Calculated properties

single-layer NbOI₂ with the NbOI₂ structure, -2% strain on the halogen-bridged axis, other lattice vector held, relaxed from a polar initial guess by r²SCAN+rVV10 (remark: not checked against measurements) -> min. Nb-O bond length (Nb CN 6) 1.84 Å, longest Nb-O distance for 6-coordinate Nb 2.06 Å, min. Nb-I bond length (Nb CN 6) 2.78 Å, longest Nb-I distance for 6-coordinate Nb 2.88 Å
NbOI₂-type monolayer of NbOFCl (F above, Cl below), transition state of coherent polarization reversal at fixed lattice by r²SCAN+rVV10 (remark: not checked against measurements) -> min. Nb-O bond length (Nb CN 6) 1.83 Å, longest Nb-O distance for 6-coordinate Nb 2.01 Å, min. Nb-F bond length (Nb CN 6) 2.10 Å, longest Nb-F distance for 6-coordinate Nb 2.15 Å, min. Nb-Cl bond length (Nb CN 6) 2.40 Å, longest Nb-Cl distance for 6-coordinate Nb 2.49 Å